DFT results

tellurium diffusion in bulk face-centered cubic silver; DFT-r2SCAN (remark: this method missed its lab check); ΔE<sub>sub</sub> of Te relative to the most stable Te state there 0.00 eV; energy of substitutional Te paired with an Ag-site vacancy, relative to the lowest-energy Te state there 0.53 eV